formula, case, method, remark, result
amorphous Ga-Zn oxide (Ga:Zn = 5:1), "Ga atom (bonded to 5 O; 3.85 Å from the defect) at an O vacancy (charge +2; the missing O was bonded to 3 Ga; nearest metals Ga at 2.3 Å, Ga at 2.3 Å, Ga at 2.9 Å, Ga at 3.0 Å and Zn at 3.3 Å)", HSE06 on r2SCAN geometries, "such values missed their lab check; a learned potential made the glass; includes a lasting rearrangement of the glass; the sign means little, as η is near 1", ⁷¹Ga quadrupole coupling constant (C_Q) 7.7 MHz
amorphous In-Ga oxide (In:Ga = 1:2), "Ga atom (bonded to 4 O at 1.82 to 1.91 Å), defect-free, quenched sample 7", HSE06 on r2SCAN geometries, such values missed their lab check; a learned potential made the glass, ⁷¹Ga quadrupole coupling constant (C_Q) -24.3 MHz
amorphous form of Ga2O3, "Ga atom (bonded to 5 O; to 4 O without the defect; 2.49 Å from the defect) at interstitial H (charge +1; as a hydroxyl; nearest metals Ga at 2.3 Å, Ga at 2.3 Å, Ga at 2.5 Å, Ga at 2.5 Å and Ga at 3.1 Å)", LAK on r2SCAN geometries, such values missed their lab check; a learned potential made the glass, ⁷¹Ga quadrupole coupling constant (C_Q) 6.8 MHz
amorphous In-Ga-Zn oxide (In:Ga:Zn = 3:2:1), "Ga atom (bonded to 4 O; 3.22 Å from the defect) at an O vacancy (charge 0; the missing O was bonded to 1 In, 2 Ga and 1 Zn; nearest metals In at 1.6 Å, Ga at 1.6 Å, Ga at 2.7 Å, Zn at 3.1 Å and Ga at 3.2 Å)", HSE06 on r2SCAN geometries, such values missed their lab check; a learned potential made the glass; the structure isn't a minimum in HSE06, ⁷¹Ga quadrupole coupling constant (C_Q) 8.4 MHz
non-crystalline In-Ga oxide of metal composition In:Ga = 1:5, "Ga atom (neighbours O at 1.80, 1.83, 1.86 and 2.05 Å; nearest metal In at 3.02 Å; 2.29 Å from the defect) at an O vacancy (charge +2; the missing O was bonded to 1 In and 2 Ga; nearest metals Ga at 1.7 Å, Ga at 2.3 Å, In at 2.5 Å, Ga at 3.0 Å and Ga at 3.2 Å)", DFT (r2SCAN), such values missed their lab check; a learned potential made the glass, ⁷¹Ga quadrupole coupling constant (C_Q) 28.7 MHz; quadrupolar asymmetry 0.68
non-crystalline Ga-Zn oxide of metal composition Ga:Zn = 1:1, "Ga atom (bonded to 4 O; 2.37 Å from the defect) at interstitial H (charge +1; as a hydroxyl; nearest metals Ga at 2.4 Å, Zn at 2.6 Å, Ga at 3.2 Å, Zn at 3.4 Å and Zn at 3.6 Å)", HSE06 on r2SCAN geometries, such values missed their lab check; a learned potential made the glass; includes a lasting rearrangement of the glass, ⁷¹Ga quadrupole coupling constant (C_Q) 17.2 MHz
non-crystalline Ga-Zn oxide of metal composition Ga:Zn = 2:1, "Ga atom (bonded to 4 O at 1.83 to 1.86 Å), pristine, quenched model 8", HSE06 on r2SCAN geometries, such values missed their lab check; a learned potential made the glass, ⁷¹Ga quadrupole coupling constant (C_Q) 10.3 MHz
amorphous In-Ga-Zn-O (In:Ga:Zn = 1:4:1), "Ga atom (bonded to 5 O; 2.42 Å from the defect) at interstitial H (charge +1; as a hydroxyl; nearest metals Ga at 2.4 Å, Zn at 2.5 Å, In at 2.6 Å, In at 2.8 Å and Zn at 3.4 Å)", DFT (r2SCAN), such values missed their lab check; a learned potential made the glass, ⁷¹Ga quadrupole coupling constant (C_Q) 17.8 MHz; quadrupolar asymmetry 0.62
amorphous In-Ga-Zn oxide (In:Ga:Zn = 2:3:1), "Ga atom (bonded to 5 O; 3.76 Å from the defect) at an O vacancy holding one H (charge -1; as H on metal; the missing O was bonded to 1 In, 2 Ga and 1 Zn; nearest metals Zn at 1.6 Å, Ga at 2.0 Å, Ga at 2.1 Å, In at 2.5 Å and Ga at 2.9 Å)", HSE06 on r2SCAN geometries, "such values missed their lab check; a learned potential made the glass; it may ionize in a larger cell; metals trap two of the electrons, and in HSE06 such forms are almost never as stable as charge +1", ⁷¹Ga quadrupole coupling constant (C_Q) -24.0 MHz
non-crystalline In-Ga oxide of metal composition In:Ga = 1:1, "Ga atom (neighbours O at 1.82, 1.89 and 1.93 Å; H at 1.56 Å; nearest metal Ga at 2.88 Å; 1.56 Å from the defect) at an O vacancy with one H 3.0 Å away (charge +1; as H on metal; the missing O was bonded to 2 In and 2 Ga; the metals nearest to the vacant site are In at 2.2 Å, Ga at 2.4 Å, Ga at 2.4 Å, In at 2.8 Å and Ga at 3.4 Å)", DFT (r2SCAN), such values missed their lab check; a learned potential made the glass, ⁷¹Ga quadrupole coupling constant (C_Q) 26.1 MHz; quadrupolar asymmetry 0.86
amorphous In-Ga-Zn-O (In:Ga:Zn = 1:2:1), "Ga atom (bonded to 4 O at 1.82 to 1.88 Å) (the lower in coupling of 2 such), pristine, quenched model 7", DFT (r2SCAN), such values missed their lab check; a learned potential made the glass, ⁷¹Ga quadrupole coupling constant (C_Q) -20.8 MHz; quadrupolar asymmetry 0.75